First-principles data

Crystal; Symmetry; Case; expt.; Theory; Remark; Surface energy per unit area [J/m^2]
Na₂AlTaO₅; Cc, #9; (1 1 0) face; -; r²SCAN; -; 1.3
Cu2MgTe2; Fdd2; (100) surface; -; r²SCAN; perhaps lowered by a distortion; 0.3
Cu₅Al₉TiS₂₀; R-3m, #166; (10-14) face; -; r²SCAN; -; 0.6
Ag₂HgO₂; P2₁/c, #14; (3 0 2) face; -; r2SCAN+rVV10; -; 0.7
Cs₂SnTe₄; C2, #5; (3 1 -1) face; -; r2SCAN+rVV10; perhaps lowered by a distortion; 0.2
ZnS₂; Pa-3, #205; (5 1 1) face; -; r²SCAN; -; 0.4
YWB₄; Cmmm, #65; (0 1 0) face; -; r2SCAN+rVV10; -; 2.8
BaSbO₃; Fm-3m, #225; (1 1 0) face; -; r²SCAN; -; 0.5
Ti₃GaC₂ MAX phase; -; (10-10) face; -; r²SCAN; -; 2.1
Ba3Al6Si2O16; P1; (011) surface; -; r²SCAN; -; 1.2
ε-Cu3Sn; Pmmn; (100) surface; -; r²SCAN; -; 1.0
rock-salt TaC; Fm-3m, #225; (1 0 0) face; TaC (phase not stated): mean surface energy 1.29 J/m² (1373 K); r²SCAN; -; 1.7